DFT results

In3MgCa4 (No. 166), Sn_{Mg}, 1 in 4 by HSE12s => density of states within about 0.4 eV of the Fermi level 0.412 states/eV per atom
Pt2Si3 (No. 194) by MN15-L => density of states within about 0.4 eV of the Fermi level 0.235 states/eV per atom
SrIn6Ga2 (P4/mmm), neutral C interstitial, 36-atom cell, from the pure elements by PBEsol (remark: doubtful) => formation energy 2.82 eV
Al3CuAg (No. 164), In_{Ag}, 1 in 8 by PBEsol => density of states within about 0.4 eV of the Fermi level 0.328 states/eV per atom
BaFeCoP2 (I-4m2), neutral Fe-on-Co antisite, 25-atom cell by vdW-DF2 => density of states within about 0.4 eV of the Fermi level 0.611 states/eV per atom
WVGeSi3 (No. 38), Ge_{Si}× (next to 3 Ge, 2 Si, 2 V and 3 W), 36-atom cell, from the pure elements by PET-OMat-S (machine-learned potential) => formation energy 0.63 eV
AlZn2Ba2 (No. 12), (0 1 0) surface plane, 4.9 Å film by r2SCAN => mean distance to the nearest neighbour 2.832 Å, distance between the film's outermost nuclei 3.948 Å, shortest distance between two atoms 2.394 Å
Co2RuMgC (No. 123) by PBEsol => density of states within about 0.4 eV of the Fermi level 0.960 states/eV per atom, spin polarisation near the Fermi level -40.97 %, largest spin moment on one atom 0.834 μB
In6Ti5Hf (No. 71), (0 0 1) surface plane, 12.6 Å film by r2SCAN+SOC => density of states within about 0.2 eV of the Fermi level 0.912 states/eV per atom
PbKF2Br (No. 63), (1 0 0) surface plane, 11.9 Å film by HSE06 => electron affinity 1.95 eV
Nb2VMo5 (I4/mmm) by r2SCAN => density of states within about 0.4 eV of the Fermi level 0.585 states/eV per atom
PtMo5Nb6 (No. 71), (0 0 1) surface plane, 6.8 Å film by PBEsol => density of states within about 0.2 eV of the Fermi level 1.193 states/eV per atom
ordered In0.75Ga0.25Sb0.25As0.75 (No. 6) by PET-MAD-S 1.6 (machine-learned potential) => volume 28.8 Å³/atom
AgYS2 (No. 12), (1 0 0) surface plane, 13.0 Å film by HISS+SOC (remark: doubtful: it includes the strain energy of another functional's geometry) => surface energy 0.36 J/m2
Ga4Co3Mn (No. 123) by PBEsol (remark: without LO-TO splitting) => highest zone-center phonon 264 cm-1
InZn6Ba2 (No. 164) by r2SCAN => density of states within about 0.4 eV of the Fermi level 0.490 states/eV per atom